Ta₂La₅O₁₂ (C2/m) by HISS+SOC (remark: doubtful: a missing or small moment may come from starting with too little spin, or none) -> theoretical electronic band gap 0.0 eV
TiCa₂O₄ (I4/mmm) by GGA-PBEsol -> average volume per atom 12 Å³/atom